First-principles data

RPBE ΔSCF on r2SCAN+rVV10 geometries predicts that a surface Cu atom (bonded to 9 Cu, and to Br of the adsorbate; level with the adsorbate-free surface's top heavy atom; one of 3 alike) beside reacted SiH2Br2 (split into BrH2Si (on Cu) and Br (on Cu)) on bare Cu(111) (coverage 1.14 per nm²) (remark: its lab check passed, but had no case like this; other products may be lower) has a Cu 2p3/2 BE (vs. E_F, one-point calibration to experiment) of 932.60 eV and a Cu 2p3/2 core-level shift with respect to the substrate line of -0.21 eV. HSE06 ΔSCF on r2SCAN+rVV10 geometries predicts that a surface Cu atom (bonded to O; 0.9 Å below the adsorbate-free surface's top heavy atom; one of 4 alike) beside reacted GaMe3 (split into C2H6Ga (on O) and CH3O (with O from the slab, with no bond to the surface)) on bare, unpassivated (111) Cu2O (coverage 0.81 per nm²) (remark: its lab check passed, but had no case like this; another termination may be more stable; the surface is metastable, as it has a lower form; includes a rearrangement of the slab; its calibration, in a metal, may not carry over; other products may be lower; less sure for a transition metal in a compound) has a Cu 2p3/2 binding energy (referenced to the vacuum level of the adsorbate-free surface, calibrated to one measured line) of 937.49 eV.